Calculated properties

Formula  System  Method  Remark  Polar cation displacement in the armchair direction at s = 0.9 Å [Å]  Polar cation displacement in the armchair direction at s = 1.01 Å [Å]  Polar cation displacement in the armchair direction at s = 1.13 Å [Å]
SnS-type PbSnSeTe monolayer with Sn and Se on top and Pb and Te on the bottom  uniform polarization reversal at fixed lattice, s is the path length over all atoms  r²SCAN+rVV10  not checked against measurements  -0.23  -0.27  -0.32